| Formula | Symmetry | System | Theory | Remark | Result |
|---|---|---|---|---|---|
| CuPt6Fe | P4/mmm | point defect Co_Fe, site fraction 1/4 | PBEsol | - | substitution energy 0.62 eV |
| Co3Ge2 | R-3m | - | PBEsol+DMFT | - | largest lasting moment of a d shell in the paramagnet 0.277 μB; largest instantaneous moment of a d shell 1.417 μB; mass enhancement of the quasiparticles 1.549 |
| AuPdSrAs2 | P4/nmm | - | vdW-DF3-opt1 | - | density of states within about 0.2 eV of the Fermi level 0.309 states/eV per atom |
| VNbS5 | P21/m | 2D sheet, 1 layer thick | r2SCAN+D3(BJ) | - | formation energy -1.00 eV per atom |
| InScRb2Cl6 | R-3 | point defect Cl_i^{×}, supercell of 30 atoms | r2SCAN | - | net spin moment of the cell 1 μB; largest spin moment on one atom 0.293 μB |
| (1 1 0) CdAg2GeSe2Te2 surface | Fmm2 | 15.3 Å slab | PBEsol | - | mean distance to the nearest neighbour 2.548 Å; distance between the film's outermost nuclei 15.49 Å; shortest distance between two atoms 2.390 Å |
| NiSrK2N6O12 | Fm-3 | point defect V_K^{×}, 44 atoms per supercell, pure elements as reference | HSE06 | doubtful: it includes the strain energy of another functional's geometry | formation energy 4.81 eV |
| PdLi2Br6 | P-31m | 2D sheet, N = 2 layers | TASK | - | theoretical smallest direct gap 1.740 eV |
| AlAg3La | I4mm | point defect Ge_Al, site fraction 1/5 | r2SCAN | - | density of states within about 0.4 eV of the Fermi level 0.601 states/eV per atom |
| (11-20) Zn6RhY2 surface | P-3m1 | 11.1 Å slab | r2SCAN | - | density of states within about 0.2 eV of the Fermi level 0.581 states/eV per atom |
| CrHfN | P4/nmm | point defect Mn_Cr, site fraction 1/8 | PBEsol | - | density of states within about 0.4 eV of the Fermi level 0.490 states/eV per atom; spin polarisation near the Fermi level 0.40 %; net spin moment of the cell 0.407 μB; largest spin moment on one atom 0.421 μB |
| WP4 | C2/c | point defect As_P (next to 2 P and 2 W), site fraction 1/24 | mBEEF | doubtful: it includes the strain energy of another functional's geometry | substitution energy 0.53 eV |